Computed values

- monoclinic zirconium dioxide, platinum substitutional on zirconium, charge +1, spin 1/2, about C1 symmetry, nucleus: Zr with 7 O at 2.03 to 2.38 Å, 2.38 Å from the atom with the most spin: HSE06 (remark: hardly checked against measurements for such a metal; the isotropic part is numerically unsure by about 3 MHz; the isotropic part lacks core polarization) ⁹¹Zr hyperfine interaction tensor eigenvalue closest to zero 5.17 MHz, intermediate-magnitude principal value of the ⁹¹Zr hyperfine tensor 5.57 MHz, ⁹¹Zr hyperfine interaction tensor eigenvalue of greatest magnitude 6.39 MHz